Computed values

We ran BEEF-vdW on rev-vdW-DF2 geometries on an ordered monolayer of the phosphonic acid C10H6F17O3P (R-PO(OH)2 → RPO3H* + H*, R = 1H,1H,2H,2H-perfluorodecyl, H* on a surface anion) on bare tetragonal SrTiO3(001), SrO-ended (3.3 molecules per nm², 1 per cell) (remark: this kind of calculation missed its lab check; such changes were mostly too negative; protons moved, so the layer isn't quite the equation's product; includes a rearrangement of the surface) and found that its work function change upon coating (vacuum level shift, no band bending) is 3.19 eV.
When an ordered monolayer of the thiol C11H25NS (R-SH → RS* + H*, R = 11-aminoundecyl, H* on a surface anion) on uncovered (110) surface of TiO2 with the rutile structure (2-molecule cell, 3.49 molecules/nm²) is calculated with r²SCAN+rVV10 on rev-vdW-DF2 geometries (remark: this kind of calculation missed its lab check; sensitive to the slab's thickness; such changes were mostly too negative; protons moved, so the layer isn't quite the equation's product), the work function change upon coating (vacuum level shift, no band bending) is -1.33 eV.
When an ordered monolayer of the amine C12H27N (R-NH2 → RNH2*, R = dodecyl) on bare NiAl(110) (3.46 molecules per nm², 2 per cell) is calculated with r²SCAN+rVV10 on rev-vdW-DF2 geometries (remark: this kind of calculation missed its lab check; such changes were mostly too negative), the ΔΦ is -2.62 eV.